Computed values

Within BEEF-vdW, Rh3CuAl4 (space group Pmmm) is found to have a D(E) averaged from about 0.4 eV below to about 0.4 eV above E_F of 0.377 states/eV per atom.
A neutral Ni monovacancy (V_Ni) (site 4 of 4) in Pd3Ni7 (space group C2/m) (30-atom supercell) was studied in r²SCAN, where its D(E) averaged from about 0.4 eV below to about 0.4 eV above E_F equals 1.117 states/eV per atom, its near-E_F spin polarization equals -74.43 % and its maximum spin magnetic moment on a single atom equals 0.875 Bohr magnetons.